Relaxed structures from a DFT study of Be on Ga's site next to Be on Ga's site in Ga2O3 (C2/m); on the Ga site with 4 O at a mean 1.84 Å and the Ga site with 4 O at a mean 1.84 Å

They can include metastable forms, forms that only their symmetry keeps from distorting, and reference structures, such as a clean host or a free molecule. Many lattices were held, and may come from another functional. Learned potentials proposed many of the starting structures, and made any amorphous part.

A supercell with the defect (2 Be, 66 Ga and 102 O atoms, charge -1, net moment 1 μB), relaxed in HSE06:
170
Lattice="-3.3507 -4.5598 -11.2842 -1.3888 -12.1593 5.641 -10.8679 6.0797 -5.6454" pbc="T T T"
Ga -13.549 1.519 -15.278
O -13.055 -4.567 -13.471
O -13.083 -1.523 -13.495
O -13.091 1.5 -13.514
Ga -10.18 -2.99 -12.937
Ga -10.155 0.116 -12.936
O -9.199 -4.531 -12.661
O -9.198 -1.457 -12.659
Ga -13.385 -6.081 -12.284
Ga -13.389 -3.043 -12.319
Ga -13.406 0 -12.337
O -5.392 -4.561 -11.677
O -11.516 0.007 -11.659
O -11.52 -6.064 -11.583
O -11.518 -3.014 -11.645
O -13.558 -7.597 -10.86
O -7.45 -6.083 -10.922
O -13.563 -4.571 -10.889
O -7.447 -3.034 -10.925
O -13.574 -1.52 -10.92
Ga -5.559 -6.083 -10.255
Ga -11.646 1.54 -10.307
Ga -5.571 -3.036 -10.247
Ga -11.676 -1.532 -10.24
Ga -11.693 -10.574 -10.136
Ga -11.688 -4.619 -10.131
Ga -11.73 -7.596 -10.011
O -9.787 -7.601 -9.871
O -3.651 -6.086 -9.935
O -9.759 -4.565 -9.918
O -9.762 -1.531 -9.909
O -9.75 1.505 -9.907
Ga -8.794 -9.118 -9.619
Ga -8.793 -6.086 -9.615
Ga -8.782 -3.05 -9.618
Ga -8.78 -0.015 -9.61
O -12.007 -12.145 -9.072
O -5.881 -7.608 -9.09
O -5.899 -4.563 -9.087
O -12.007 -3.049 -9.066
O -5.9 -1.512 -9.081
O -12.003 0.002 -9.099
O -11.963 3.057 -9.137
O -11.964 -9.119 -8.9
O -11.961 -6.075 -8.895
O -8.367 -12.121 -7.848
O -8.333 -9.085 -7.847
O -8.332 -6.108 -7.842
O -8.363 -3.075 -7.833
O -8.335 -0.021 -7.834
Ga -5.445 -10.652 -7.298
Be -11.617 -9.162 -7.297
Ga -5.426 -7.61 -7.311
Be -11.613 -6.031 -7.296
Ga -5.448 -4.556 -7.301
Ga -11.536 -3.147 -7.291
Ga -5.414 -1.519 -7.302
Ga -11.56 -0.039 -7.322
Ga -11.56 3.028 -7.349
O -4.442 -12.169 -7.003
O -10.652 -10.472 -7.018
O -4.444 -9.135 -7.011
O -10.748 -7.598 -7.027
O -4.457 -6.081 -7.018
O -10.649 -4.721 -7.011
O -4.439 -3.048 -7.021
O -10.587 -1.572 -7.006
O -10.586 1.499 -7.018
O -10.569 4.552 -7.038
Ga -8.68 -13.656 -6.704
Ga -8.756 -10.595 -6.704
Ga -8.655 -7.596 -6.676
Ga -8.752 -4.598 -6.687
Ga -2.472 -3.042 -6.728
Ga -8.675 -1.542 -6.675
Ga -8.672 1.512 -6.688
O -12.835 -9.128 -6.108
O -12.832 -6.067 -6.103
O -6.79 -13.669 -6.026
O -6.8 -10.629 -6.016
O -6.763 -7.598 -6.009
O -6.792 -4.564 -6.001
O -6.774 -1.53 -6.005
O -6.78 1.515 -6.012
O -8.849 -12.142 -5.284
O -8.829 -9.093 -5.291
O -8.824 -6.097 -5.282
O -2.689 -4.553 -5.292
O -8.84 -3.051 -5.264
O -2.674 -1.52 -5.309
O -8.83 -0.006 -5.265
O -8.836 3.039 -5.278
Ga -13.011 -7.603 -4.742
Ga -6.966 -12.142 -4.613
Ga -6.939 -9.112 -4.606
Ga -6.929 -6.065 -4.595
Ga -6.937 -3.042 -4.59
Ga -6.935 0.002 -4.585
Ga -6.936 3.06 -4.597
O -11.095 -7.596 -4.41
O -5.057 -15.201 -4.294
O -5.057 -12.143 -4.29
O -5.034 -9.107 -4.279
O -5.019 -6.066 -4.272
O -5.019 -3.033 -4.272
O -5.017 -0.003 -4.28
O -11.156 1.512 -4.27
O -11.135 -4.544 -4.245
O -11.151 -1.519 -4.249
Ga -4.091 -13.673 -3.993
Ga -4.062 -10.632 -3.984
Ga -10.171 -9.13 -3.997
Ga -4.043 -7.591 -3.979
Ga -10.164 -6.07 -3.984
Ga -4.022 -4.549 -3.992
Ga -4.01 -1.518 -4.008
Ga -10.165 0 -3.961
Ga -10.178 3.038 -3.985
Ga -10.155 -3.029 -3.941
O -7.295 -10.626 -3.439
O -7.275 -7.589 -3.441
O -7.283 -4.555 -3.416
O -7.279 -1.517 -3.418
O -7.27 1.536 -3.438
O -3.637 -13.677 -2.236
O -3.607 -10.616 -2.22
O -9.735 -9.123 -2.219
O -3.593 -7.591 -2.205
O -9.72 -6.083 -2.205
O -3.587 -4.552 -2.209
O -9.695 -3.038 -2.165
O -3.592 -1.514 -2.219
O -3.597 1.534 -2.215
Ga -6.819 -10.642 -1.663
Ga -6.836 -7.593 -1.658
Ga -6.851 -4.549 -1.623
Ga -6.85 -1.498 -1.624
O -5.822 -12.154 -1.379
O -5.841 -9.113 -1.377
O -5.845 -6.071 -1.373
O -11.959 -4.567 -1.366
O -5.854 -3.026 -1.351
Ga -3.859 -12.157 -1.083
Ga -3.934 -3.033 -1.056
Ga -3.936 0.008 -1.064
Ga -3.926 -9.117 -1.048
Ga -10.043 -7.602 -1.04
Ga -3.932 -6.074 -1.048
Ga -10.038 -4.564 -1.011
O -2.03 -9.123 -0.365
O -8.174 -7.616 -0.367
O -2.035 -6.087 -0.368
O -2.035 -3.043 -0.389
O -8.176 -4.573 -0.307
O -4.076 -10.646 0.349
O -4.089 -7.601 0.362
O -10.217 -6.068 0.387
O -4.095 -4.558 0.366
Ga -2.162 -10.67 0.982
Ga -2.194 -7.616 1.045
Ga -2.198 -4.57 1.035
O -6.408 -9.122 1.36
O -6.413 -6.078 1.36
Ga -5.415 -10.641 1.642
Ga -5.434 -7.597 1.653
O -2.485 -12.183 2.153
O -2.533 -9.14 2.194
O -2.539 -6.089 2.205
Ga -2.08 -12.167 3.941
Ga -2.081 -9.13 3.968
